Computed values

- Y5Sb4Te (space group Immm): r2SCAN+rVV10 principal component of the electric field gradient at the tellurium site -2.94 ×10²¹ V/m², EFG asymmetry parameter η at the Te site 0.58
- Rb7O2Cl3 (space group I4/mmm): r2SCAN+rVV10 principal component of the electric field gradient at the oxygen site 0.73 ×10²¹ V/m², EFG asymmetry parameter η at the O site 0.00, abs(C_Q) for O 0.454 MHz, highest pure quadrupole resonance frequency of oxygen 0.136 MHz
- monoclinic La6PdAu2N (space group P21/c): r²SCAN principal component of the electric field gradient at the nitrogen site 1.15 ×10²¹ V/m², EFG asymmetry parameter η at the N site 0.17, abs(C_Q) for N 0.571 MHz, highest pure quadrupole resonance frequency of nitrogen 0.452 MHz
- Zr4InC2 (space group R-3m): r²SCAN principal component of the electric field gradient at the indium site -28.0 ×10²¹ V/m², EFG asymmetry parameter η at the In site 0.00, abs(C_Q) for In 523 MHz, highest pure quadrupole resonance frequency of indium 87.1 MHz, principal component of the electric field gradient at the carbon site 0.14 ×10²¹ V/m², EFG asymmetry parameter η at the C site 0.00
- rhombohedral LaYPd4Sn2 (space group R-3m): r²SCAN principal component of the electric field gradient at the lanthanum site -8.79 ×10²¹ V/m², EFG asymmetry parameter η at the La site 0.00, abs(C_Q) for La 43.8 MHz, highest pure quadrupole resonance frequency of lanthanum 9.39 MHz, principal component of the electric field gradient at the yttrium site -3.67 ×10²¹ V/m², EFG asymmetry parameter η at the Y site 0.00
- trigonal InCrVF6 (space group P312): r2SCAN+U principal component of the electric field gradient at the indium site -2.93 ×10²¹ V/m², EFG asymmetry parameter η at the In site 0.00, abs(C_Q) for In 54.8 MHz, highest pure quadrupole resonance frequency of indium 9.13 MHz, principal component of the electric field gradient at the chromium site 0.79 ×10²¹ V/m², EFG asymmetry parameter η at the Cr site 0.00
- CaMgGeO4 (space group Pnma): r²SCAN principal component of the electric field gradient at the calcium site 2.43 ×10²¹ V/m², EFG asymmetry parameter η at the Ca site 0.24, abs(C_Q) for Ca 2.40 MHz, highest pure quadrupole resonance frequency of calcium 0.511 MHz, principal component of the electric field gradient at the magnesium site -0.96 ×10²¹ V/m², EFG asymmetry parameter η at the Mg site 0.41
- trigonal Hf3AlCN (space group P-3m1): r²SCAN principal component of the electric field gradient at the aluminum site -4.75 ×10²¹ V/m², EFG asymmetry parameter η at the Al site 0.00, abs(C_Q) for Al 16.8 MHz, highest pure quadrupole resonance frequency of aluminum 5.05 MHz, principal component of the electric field gradient at the carbon site 0.66 ×10²¹ V/m², EFG asymmetry parameter η at the C site 0.00
- monoclinic Na3CdSbSe4 (space group P21/c): r2SCAN+rVV10 principal component of the electric field gradient at the cadmium site 1.34 ×10²¹ V/m², EFG asymmetry parameter η at the Cd site 0.14, principal component of the electric field gradient at the antimony site -24.0 ×10²¹ V/m², EFG asymmetry parameter η at the Sb site 0.09, abs(C_Q) for Sb 315 MHz, highest pure quadrupole resonance frequency of antimony 94.4 MHz
- tetragonal CrNi14Zn (space group P4/mmm): r²SCAN principal component of the electric field gradient at the chromium site -0.36 ×10²¹ V/m², EFG asymmetry parameter η at the Cr site 0.00, abs(C_Q) for Cr 1.30 MHz, highest pure quadrupole resonance frequency of chromium 0.651 MHz, principal component of the electric field gradient at the zinc site 0.11 ×10²¹ V/m², EFG asymmetry parameter η at the Zn site 0.00
- trigonal KPbRhCl6 (space group P-31c): r2SCAN+rVV10 principal component of the electric field gradient at the rhodium site 0.69 ×10²¹ V/m², EFG asymmetry parameter η at the Rh site 0.00, principal component of the electric field gradient at the chlorine site 17.0 ×10²¹ V/m², EFG asymmetry parameter η at the Cl site 0.49, abs(C_Q) for Cl 33.6 MHz, highest pure quadrupole resonance frequency of chlorine 17.5 MHz
- Ba2MgIr4Ge4 (space group Cmcm): r²SCAN principal component of the electric field gradient at the barium site 13.3 ×10²¹ V/m², EFG asymmetry parameter η at the Ba site 0.14, abs(C_Q) for Ba 75.8 MHz, highest pure quadrupole resonance frequency of barium 38.0 MHz, principal component of the electric field gradient at the magnesium site -3.01 ×10²¹ V/m², EFG asymmetry parameter η at the Mg site 0.41
- tetragonal La4In2O (space group I4/mmm): r²SCAN principal component of the electric field gradient at the indium site -2.36 ×10²¹ V/m², EFG asymmetry parameter η at the In site 0.00, abs(C_Q) for In 44.0 MHz, highest pure quadrupole resonance frequency of indium 7.34 MHz, principal component of the electric field gradient at the oxygen site 5.02 ×10²¹ V/m², EFG asymmetry parameter η at the O site 0.00
- tetragonal BaCoSn (space group P4/nmm): r2SCAN+rVV10 principal component of the electric field gradient at the barium site 0.67 ×10²¹ V/m², EFG asymmetry parameter η at the Ba site 0.04, abs(C_Q) for Ba 3.85 MHz, highest pure quadrupole resonance frequency of barium 1.92 MHz, principal component of the electric field gradient at the cobalt site 1.66 ×10²¹ V/m², EFG asymmetry parameter η at the Co site 0.07
- triclinic C12H20N2NiO12 (space group P-1): r2SCAN+U+rVV10 principal component of the electric field gradient at the nitrogen site -3.17 ×10²¹ V/m², EFG asymmetry parameter η at the N site 0.77, abs(C_Q) for N 1.56 MHz, highest pure quadrupole resonance frequency of nitrogen 1.48 MHz, principal component of the electric field gradient at the nickel site 2.60 ×10²¹ V/m², EFG asymmetry parameter η at the Ni site 0.51
- Cu2HfSeS2 (space group C2/m): r²SCAN principal component of the electric field gradient at the hafnium site -12.2 ×10²¹ V/m², EFG asymmetry parameter η at the Hf site 0.18, abs(C_Q) for Hf 992 MHz, highest pure quadrupole resonance frequency of hafnium 212 MHz, principal component of the electric field gradient at the selenium site 10.7 ×10²¹ V/m², EFG asymmetry parameter η at the Se site 0.59